DFT results

Q: What does DFT (PBEsol) give for Ag5 Zn1 in P-6m2, hexagonal?
A: The density of states within about 0.2 eV of the Fermi level is 0.291 states/eV per atom, the Drude plasma energy (mean over directions) is 8.501 eV, the Drude plasma energy (in the basal plane) is 8.459 eV, the Drude plasma energy (along c) is 8.584 eV, the resistivity times mean free path, ρλ (mean over directions) is 9.069 10⁻¹⁶ Ω m² and the resistivity times mean free path, ρλ (in the basal plane) is 8.863 10⁻¹⁶ Ω m².

Task: estimate the optB88-vdW result for GeBi2S2Te2 in R3m.
Answer: formation energy -0.4 eV per atom

Task: estimate the vdW-DF-cx result for KRbLaYTe4 in P2/m.
Answer: hole mass (harmonic mean over directions) 0.398 m_e and energy of mixing from Rb2LaYTe4 and K2LaYTe4 in the P2/m structure 7.115 meV/atom

Q: What does DFT (PBEsol) give for half-Heusler ZrRhBi?
A: The formation energy is -0.7 eV per atom.